At the DFT-PBEsol level, Ti4SiCN2 (Pmm2) (remark: doubtful: the average over energy may be far from the value at the Fermi level itself, and can even change the other way) shows a density of states within about 0.2 eV of the Fermi level of 0.466 states/eV per atom.
At the DFT-r2SCAN level, TiIrPt (P63/mmc) shows a resistivity at 300 K of 40.3 μΩ cm.
According to Hartree-Fock, Cd2Sn2ZnSe5 (R3m) (remark: doubtful: it relaxed to a cell whose proportions differ from the given one's by over 8%) has a volume of 35.6 Å³ per atom.
According to DFT-r2SCAN, K2Sn2PSb (P3m1) has a calculated band gap of 0.46 eV.
At the DFT-HSE06 level, Ag2CuTaTe4 (P-42m) (at 6 GPa) shows a calculated band gap of 1.52 eV.
At the DFT-PBEsol level, CaCd7O8 (P3m1) shows a calculated smallest direct gap of 0.221 eV.
According to rev-vdW-DF2, K2SiAs2 (Ibam) has a calculated band gap of 0.96 eV.
At the PBEsol+D3(BJ) level, BeHgGe2As4 (I-42m) shows a density of states within about 0.2 eV of the Fermi level of 0.076 states/eV per atom.
At the DFT-PBEsol level, VCuAl2 (P4/mmm) (remark: without LO-TO splitting) shows a top optical phonon of 391 cm⁻¹.
According to HISS, TaW2B6 (R-3m) has a calculated band gap of 0.00 eV.
According to DFT-PBEsol, Au2Al2S2TeSe (P1) has a mean electron mass of 0.45 electron masses.
At the DFT-r2SCAN level, Hf4RuAl (I422) shows an energy of formation of -0.32 eV per atom.
According to DFT-r2SCAN, Pd5Ga (P-62m) has a volume of 14.7 Å³ per atom.
According to r2SCAN+D3(BJ), GaAlP2 (C2/m) (at 2 GPa) has a lowest optical phonon at the zone centre (negative if imaginary) of 76.01 cm⁻¹.
According to DFT-r2SCAN, CaGa2S2Se2 (Cccm) has a volume of 23.8 Å³ per atom.
At the DFT-r2SCAN level, LuRu3B (Pm-3m) (on the lattice of HfRu3B) shows a lowest optical phonon at the zone centre (negative if imaginary) of -43.42 cm⁻¹.